Simulation summary

AlIn2Ga5As7Sb [Pm] by r2SCAN => enthalpy of formation -0.38 eV per atom
Hf2FeCo4Ni2 [C2] by MACE-MPA-0 (machine-learned potential) => enthalpy of formation -0.30 eV per atom
CsO4Br [I41/amd] by PBEsol => enthalpy of formation -0.51 eV per atom
NbAu [Cmme] by SevenNet-l3i5 (machine-learned potential) (remark: doubtful: it relaxed to a cell whose proportions differ from the given one's by over 8%) => enthalpy of formation -0.14 eV per atom